the aqueous cleavage of the Si-O bond of Si(OH)2-O in the ring Si(OH)2O(Si(OH)2O) (a cluster model of strained SiO2) by HF with H3O⁺, 3 further explicit waters, etchant at 1 mol/L, its parts already together, associative path; LC-ωPBE-D3(BJ)/SMD//B3LYP-D4 (remark: this method missed its lab check; a structure keeps a stray imaginary mode); Gibbs energy of the second transition state relative to the separated reactants (Si-O breaks and 3 H transfers, 25 °C): 8.9 kJ/mol
an O vacancy near the interface of amorphous Al2O3 on amorphous InGaZnO4, 2.4 Å into the amorphous InGaZnO4 from interface 1, total charge +2, reaction: H in the O vacancy + H on a nearby anion → the vacancy + H2; HSE06 + transition-state theory with a kT/h prefactor (remark: one path at one site in one model; the reactants have a lower arrangement; not checked against measurements); log10 of the zero-point-corrected forward rate per second (at 125 °C): 0.6; log10 of the zero-point-corrected forward rate per second (at 400 °C): 5.8
gas-phase dissociative electron attachment e⁻ + AsH(NMe2) → AsH + NMe2⁻; B2GP-PLYP-D3(BJ)//ωB97X-D3(BJ) (remark: not checked against measurements); thermochemical threshold energy at 0 K: 1.92 eV
gaseous LaBr⁺, doublet, cation of: lanthanum monobromide; ωB97X-D3(BJ); La-Br distance: 2.618 Å
corundum (alumina), Cl_O-O_i complex, charge +1, atom: O with 1 O at 1.42 Å and 2 Al at 1.74 to 1.91 Å, part of the defect; HSE06 ΔSCF on r²SCAN geometries (remark: such values missed their lab check); core-level O 1s binding-energy shift (relative to the perfect crystal): 1.91 eV
monoclinic (P21/c) HfO2 with Ba on 3.12% of the cation sites and compensating vacancies on 1.56% of the O sites, clamped to the polar phase's (111) plane at +1% biaxial strain, in its own lowest orientation, one quasi-random Hf31BaO63 cell; HSE06 on r²SCAN+rVV10 geometries (remark: not checked against measurements); energy relative to the polar Pca21 film: 40.8 meV per formula unit
anatase titanium dioxide, Ge_Ti center, Δμi = 0 for all elements, relative to the elemental phases; HSE06 (remark: a hybrid suits this metal reservoir poorly; not checked against measurements); formation energy with Fermi level in mid gap: 4.91 eV; most stable charge with Fermi level in mid gap: 0.00 e; formation energy with Fermi level at valence band top (charge +2): 3.35 eV; formation energy with Fermi level at valence band top (charge 0): 4.91 eV
bare RuAl(110), Si atom (bonded to 2 H, and to 2 Ru and 2 Al of the surface) of intact adsorbed SiH3, coverage 1.00 per nm²; PBEsol ΔSCF on r²SCAN+rVV10 geometries (remark: not checked against measurements; partly dissociated, with a bond stretched by over 18%; at best metastable, as a reacted form is lower); core-level Si 2p3/2 binding-energy shift (relative to Si bonded to 4 H in gaseous SiH4, after adding the adsorbate-free surface's work function): -2.78 eV
gaseous tfac, name: the neutral radical of the trifluoroacetylacetonato ligand; ωB97X-D3(BJ); highest Hirshfeld spin population on one O atom: 0.24; Hirshfeld spin population on the CH group: 0.57; Hirshfeld spin population on each F atom: 0.00
monoclinic hafnium oxide [P2_1/c, No. 14], N_O-V_O complex, charge 0, spin 1/2, on the O site with 4 Hf at a mean 2.20 Å and the O site with 3 Hf at a mean 2.08 Å, about C1 symmetry, nucleus: Hf with 6 O at 2.06 to 2.25 Å and 1 N at 2.19 Å, 6.16 Å from the atom with the most spin; HSE06 (remark: hardly checked against measurements for such a metal; the orbital term is left out, and may be large; the isotropic part lacks core polarization); principal ¹⁷⁷Hf hyperfine value (smallest in size): 17.8 MHz; principal ¹⁷⁷Hf hyperfine value (middle in size): 18.4 MHz; principal ¹⁷⁷Hf hyperfine value (largest in size): 20.6 MHz
Mo (bcc) grain boundary (Σ3, twist, (110) plane) with Si solute, one solute per 0.84 nm² of boundary area; r²SCAN (remark: not checked against measurements); free-surface segregation energy from a substitutional site in bulk Mo (negative if bound) (solute at its most stable site on either fracture surface): -1.15 eV
w-Al0.67Sc0.33N:La with La at 8.33% of cation sites, film orientation (0001), 0% biaxial strain, Al28Sc16La4N48 simulation cell, one quasi-random structure; LDA (remark: not checked against measurements); static permittivity perpendicular to c (at fixed strain): 11.75; static permittivity along c (at fixed strain): 16.01
Al-doped rutile TiO2 with 2 Al replacing Ti and 1 O vacancy per 16 formula units, (101) epilayer commensurately strained on RuO2, most stable atomic arrangement identified, sp. gr. P1, crystallographic axes of ideal rutile; PBEsol on r²SCAN+rVV10 geometries (remark: not checked against measurements; the rutile cell can't hold a distortion that may lower it; for one orientation of the dopants); mean Born effective charge of O along a: -2.81 e; mean Born effective charge of O along b: -2.71 e; mean Born effective charge of O along c: -3.43 e
amorphous phase of In-Ga-Zn-O with 10:1:1 cation stoichiometry, O atom (bonded to 2 In and 1 Zn; 3.83 Å from the defect) at an O vacancy (charge +2; the missing O was bonded to 3 In; nearest metals In at 1.9 Å, In at 2.2 Å, In at 2.6 Å, In at 3.5 Å and In at 3.7 Å); HSE06 on r²SCAN geometries (remark: such values missed their lab check; a learned potential made the glass; the structure isn't a minimum in HSE06; includes a lasting rearrangement of the glass); quadrupole coupling C_Q of ¹⁷O: 5.51 MHz
amorphous InGaZnO4 of low density (5.24 g/cm³), O atom (bonded to 1 In, 1 Ga and 2 Zn; 2.36 Å from the defect) at an O vacancy (charge 0; the missing O was bonded to 2 Ga and 1 Zn; nearest metals Ga at 1.5 Å, Ga at 1.6 Å, Zn at 1.9 Å, Zn at 3.1 Å and Ga at 3.7 Å); HSE06 on r²SCAN geometries (remark: such values missed their lab check; a learned potential made the glass); quadrupole coupling C_Q of ¹⁷O: 3.39 MHz
polar orthorhombic (Pca21) Hf0.5Zr0.5O2 with Nd on 12.5% of the cation sites and compensating vacancies on 3.12% of the O sites, stress-free, one quasi-random Hf14Zr14Nd4O62 cell, single domain, axis 1 the long one and 3 along the polarization as counted from fluorite; HSE06 (remark: not checked against measurements); piezoelectric constant e33: -0.82 C/m²; piezoelectric constant e31: -0.79 C/m²; piezoelectric constant e32: -1.13 C/m²; piezoelectric constant e15: 0.03 C/m²; piezoelectric constant e24: 0.61 C/m²
transition state of the gas-phase reaction Si(CH3)3(NHSi(CH3)3) + C6H5OH → Si(CH3)3(OC6H5) + Si(CH3)3(NH2), singlet path; second reactant: a molecular model of a phenolic hydroxyl; surface modeled: an oxidised carbon mask, or a resist; ωB97X-D3(BJ); Si-N distance (breaking bond): 1.88 Å; Si-N Mayer bond order (breaking bond): 0.77; H-O distance (breaking bond): 1.61 Å; H-O Mayer bond order (breaking bond): 0.15; Si-O distance (forming bond): 2.32 Å; Si-O Mayer bond order (forming bond): 0.31
w-aluminum nitride, Si_N center, net magnetization 1 μB (q = 0), 0 μB (q = -1); r²SCAN + one-dimensional multiphonon theory with HSE06 coupling (remark: from an extrapolated curve; other routes probably dominate; such values missed their lab check badly, and real capture can be far faster); direct multiphonon capture cross-section at 300 K (hole capture at charge -1): 4.4e-23 cm²
the gas-phase dissociative ionization e⁻ + RuH(PF3)4 → Ru(PF3)4 + H⁺ + 2 e⁻; B2GP-PLYP-D3(BJ)//ωB97X-D3(BJ) (remark: not checked against measurements); thermochemical threshold energy at 0 K: 16.16 eV
gas-phase ion-pair formation e⁻ + YCl2(OiPr) → YCl(OiPr)⁺ + Cl⁻ + e⁻; ωB97M-V//ωB97X-D3(BJ) (remark: not checked against measurements); thermochemical threshold energy at 0 K: 7.62 eV
clean Si(001)-(2×1) with one subsurface As atom just below the reaction site, reaction Si2H6(g) → Si2H5* + H* (dissociative adsorption) at the two atoms of one dimer (bare Si and bare Si), 2.36 nm² surface cell; transition-state theory on rev-vdW-DF2//r²SCAN+rVV10 (remark: r2SCAN+rVV10 missed its lab check on barriers; a lower path may exist); log10 of the rate constant of crossing the barrier in s⁻¹ (from the adsorbed state, 800 °C): 10.1; log10 of the rate constant of crossing the barrier in s⁻¹ (from the adsorbed state, 1000 °C): 10.4
Ge(110):H (1 H per top Ge), etch step (*Ge)(*GeH)2GeH + HF(g) → (*Ge)(*GeH)2GeF + H2(g) (HF replacing H), 1.36 nm² surface cell; transition-state theory on rev-vdW-DF2//r²SCAN+rVV10 (remark: r2SCAN+rVV10 missed its lab check on barriers); log10 of the rate of crossing the barrier in s⁻¹ (from the gas at 1 Torr, per free site, 25 °C): -14.9; log10 of the rate of crossing the barrier in s⁻¹ (from the gas at 1 Torr, per free site, 250 °C): -7.0; log10 of the rate of crossing the barrier in s⁻¹ (from the gas at 1 Torr, per free site, 600 °C): -2.7; log10 of the rate constant of crossing the barrier in s⁻¹ (from the adsorbed state, 25 °C): -8.5
bare Au(111), ordered monolayer of the thiol C18H38S (R-SH → RS* + ½ H2, R = octadecyl), 5.49 molecules per nm², 2 per cell; rev-vdW-DF2 (remark: not checked against measurements; without the herringbone reconstruction); work function of the uncoated surface: 5.48 eV
diamond cubic silicon, Cu_Si center, most stable geometry for each charge state; HSE06 (remark: the spin is unsure); relaxation volume (charge 0): -3.1 Å³; slope of the formation energy with tensile biaxial strain in the (001) plane (charge 0, minimum over orientations): -42 meV/%; slope of the formation energy with tensile biaxial strain in the (001) plane (charge 0, maximum over orientations): 155 meV/%; slope of the formation energy with tensile strain under uniaxial stress along [110] (charge 0, minimum over orientations): -20 meV/%; slope of the formation energy with tensile strain under uniaxial stress along [110] (charge 0, maximum over orientations): 124 meV/%